With r2SCAN+U shifted to the HSE06 gap, we obtain for NiMoO4·H2O [C2/c, #15] a static refractive index n(0) of 1.92, an optical dielectric constant of 3.70, a n at 589 nm of 1.97, an optical anisotropy Δn in the long-wavelength limit of 0.108, a birefringence at a wavelength of 589 nm of 0.117 and a reciprocal dispersive power of 27.
With r2SCAN+U shifted to the HSE06 gap, we obtain for NaCaMgCrSi4O12 [C2] a static refractive index n(0) of 1.68, an optical dielectric constant of 2.83, a n at 589 nm of 1.70, an optical anisotropy Δn in the long-wavelength limit of 0.031, a birefringence at a wavelength of 589 nm of 0.033 and a reciprocal dispersive power of 64.
Calculations on InRbS2 [I4/mcm, #140] with r2SCAN+rVV10 shifted to the HSE06 gap yield a static refractive index n(0) of 2.16, an optical dielectric constant of 4.65, a n at 589 nm of 2.25, an optical anisotropy Δn in the long-wavelength limit of 0.177, a birefringence at a wavelength of 589 nm of 0.197 and a reciprocal dispersive power of 16.
Calculations on Rb6Cl5F [C2/m, #12] with r2SCAN+rVV10 shifted to the HSE06 gap yield a static refractive index n(0) of 1.54, an optical dielectric constant of 2.36, a n at 589 nm of 1.55, an optical anisotropy Δn in the long-wavelength limit of 0.001, a birefringence at a wavelength of 589 nm of 0.001 and a reciprocal dispersive power of 53.
Calculations on Pd5Sr6O15 [C2, #5] with r2SCAN shifted to the HSE06 gap yield a static refractive index n(0) of 2.31, an optical dielectric constant of 5.35, a n at 589 nm of 2.46, an optical anisotropy Δn in the long-wavelength limit of 0.247, a birefringence at a wavelength of 589 nm of 0.301 and a photon energy at which the direct absorption coefficient reaches 1 μm⁻¹ of 2.64 eV.
Calculations on HgCuPO4 [C2/m, #12] with r2SCAN shifted to the HSE06 gap yield a static refractive index n(0) of 1.92, an optical dielectric constant of 3.67, a n at 589 nm of 1.97, an optical anisotropy Δn in the long-wavelength limit of 0.227, a birefringence at a wavelength of 589 nm of 0.257 and a reciprocal dispersive power of 20.
Calculations on C6H4HgN4S2 [C2/c, #15] with r2SCAN+rVV10 shifted to the HSE06 gap yield a static refractive index n(0) of 1.94, an optical dielectric constant of 3.76, a n at 589 nm of 2.00, an optical anisotropy Δn in the long-wavelength limit of 0.294, a birefringence at a wavelength of 589 nm of 0.320 and a reciprocal dispersive power of 21.
Calculations on Ga2Mg2BaN4 [Cm, #8] with r2SCAN shifted to the HSE06 gap yield a static refractive index n(0) of 2.31, an optical dielectric constant of 5.35, a n at 589 nm of 2.42, an optical anisotropy Δn in the long-wavelength limit of 0.029, a birefringence at a wavelength of 589 nm of 0.036 and a reciprocal dispersive power of 16.
With r2SCAN+U shifted to the HSE06 gap, we obtain for double perovskite MnNiY2O6 a static refractive index n(0) of 2.28, an optical dielectric constant of 5.21, a n at 589 nm of 2.41, an optical anisotropy Δn in the long-wavelength limit of 0.046, a birefringence at a wavelength of 589 nm of 0.059 and a reciprocal dispersive power of 12.
With r2SCAN+rVV10 shifted to the HSE06 gap, we obtain for CsS3 [P-1, #2] a static refractive index n(0) of 2.11, an optical dielectric constant of 4.45, a n at 589 nm of 2.31, an optical anisotropy Δn in the long-wavelength limit of 0.380, a birefringence at a wavelength of 589 nm of 0.566 and a photon energy at which the direct absorption coefficient reaches 1 μm⁻¹ of 2.49 eV.
Calculations on NpNiKS3 [Cmcm, #63] with r2SCAN shifted to the HSE06 gap yield a static refractive index n(0) of 2.57, an optical dielectric constant of 6.60, a n at 589 nm of 3.28, an optical anisotropy Δn in the long-wavelength limit of 0.585, a birefringence at a wavelength of 589 nm of 1.686 and a photon energy at which the direct absorption coefficient reaches 1 μm⁻¹ of 1.96 eV.
With r2SCAN+rVV10 shifted to the HSE06 gap, we obtain for ThPbK2Te4 [P2/m, #10] a static refractive index n(0) of 2.71, an optical dielectric constant of 7.32, a n at 589 nm of 3.13, an optical anisotropy Δn in the long-wavelength limit of 0.300, a birefringence at a wavelength of 589 nm of 0.539 and a photon energy at which the direct absorption coefficient reaches 1 μm⁻¹ of 2.39 eV.
With r2SCAN shifted to the HSE06 gap, we obtain for BaMgO2 [Cmcm] a static refractive index n(0) of 1.85, an optical dielectric constant of 3.41, a n at 589 nm of 1.88, an optical anisotropy Δn in the long-wavelength limit of 0.022, a birefringence at a wavelength of 589 nm of 0.023 and a reciprocal dispersive power of 40.
With r2SCAN+rVV10 shifted to the HSE06 gap, we obtain for C7H9Cl3GaN [P-1] a static refractive index n(0) of 1.70, an optical dielectric constant of 2.89, a n at 589 nm of 1.73, an optical anisotropy Δn in the long-wavelength limit of 0.197, a birefringence at a wavelength of 589 nm of 0.224 and a reciprocal dispersive power of 30.
Calculations on RhCaBa3O6 [R-3c, #167] with r2SCAN shifted to the HSE06 gap yield a static refractive index n(0) of 2.24, an optical dielectric constant of 5.02, a n at 589 nm of 1.65, an optical anisotropy Δn in the long-wavelength limit of 0.159, a birefringence at a wavelength of 589 nm of 0.520 and a photon energy at which the direct absorption coefficient reaches 1 μm⁻¹ of 1.67 eV.
With r2SCAN+U shifted to the HSE06 gap, we obtain for Zn2CeRbBr8 [R-3, #148] a static refractive index n(0) of 1.74, an optical dielectric constant of 3.03, a n at 589 nm of 1.77, an optical anisotropy Δn in the long-wavelength limit of 0.015, a birefringence at a wavelength of 589 nm of 0.017 and a reciprocal dispersive power of 39.